Calculated properties

Q: What does DFT-r2SCAN give for a Ga atom (neighbours O at 1.83, 1.83, 1.85 and 1.88 Å; nearest metal Ga at 2.88 Å; 1.93 Å from the defect) at an O vacancy (charge +2; the missing O was bonded to 2 Ga and 1 Zn; nearest metals Ga at 1.9 Å, Ga at 2.2 Å, Zn at 2.5 Å, Ga at 3.4 Å and Ga at 3.5 Å) in amorphous ternary oxide containing gallium and zinc in a mole ratio of 2 to 1 (remark: not checked against measurements; a learned potential made the glass; without the cell's charged background, about 0.2 eV higher per unit of positive charge; with the core hole its sign may differ)?
A: The ΔE<sub>B</sub>(Ga 1s, initial state) with respect to the pristine-film Ga average is 0.59 eV and the initial-state ΔBE(Ga 1s) vs. the same atom without the defect is 0.70 eV.

Q: What does DFT-r2SCAN give for a Ga atom (bonded to 4 O; 3.74 Å from the defect) at interstitial H (charge -1; as a hydroxyl; nearest metals Zn at 2.5 Å, Ga at 2.5 Å, Ga at 2.6 Å, Ga at 2.6 Å and Ga at 2.8 Å) in amorphous Ga-Zn oxide (Ga:Zn = 5:1) (remark: not checked against measurements; a learned potential made the glass; metals trap two of the electrons; without the cell's charged background, about 0.2 eV higher per unit of positive charge; with the core hole its sign may differ)?
A: The ΔE<sub>B</sub>(Ga 1s, initial state) with respect to the pristine-film Ga average is -0.01 eV and the initial-state ΔBE(Ga 1s) vs. the same atom without the defect is 0.00 eV.

Q: What does DFT-r2SCAN give for a Ga atom (bonded to 4 O; 3.17 Å from the defect) at interstitial H (charge +1; as a hydroxyl; nearest metals Ga at 2.3 Å, Ga at 2.6 Å, In at 2.7 Å, Zn at 3.0 Å and Ga at 3.2 Å) in amorphous oxide with a metal composition of In:Ga:Zn = 1:4:1 (remark: not checked against measurements; a learned potential made the glass; without the cell's charged background, about 0.2 eV higher per unit of positive charge; with the core hole its sign may differ)?
A: The ΔE<sub>B</sub>(Ga 1s, initial state) with respect to the pristine-film Ga average is 0.18 eV and the initial-state ΔBE(Ga 1s) vs. the same atom without the defect is 0.10 eV.

Q: What does DFT-r2SCAN give for a Ga atom (neighbours O at 1.82, 1.82 and 1.88 Å; H at 1.62 Å; nearest metal Zn at 2.85 Å; 1.62 Å from the defect) at an O vacancy holding one H (charge +1; as H on metal; the missing O was bonded to 1 Ga and 3 Zn; nearest metals Ga at 1.7 Å, Zn at 2.0 Å, Zn at 2.1 Å, Zn at 2.6 Å and Zn at 3.4 Å) in amorphous In-Ga-Zn oxide (In:Ga:Zn = 1:3:6) (remark: not checked against measurements; a learned potential made the glass; without the cell's charged background, about 0.2 eV higher per unit of positive charge; with the core hole its sign may differ)?
A: The ΔE<sub>B</sub>(Ga 1s, initial state) with respect to the pristine-film Ga average is 0.23 eV and the initial-state ΔBE(Ga 1s) vs. the same atom without the defect is 0.44 eV.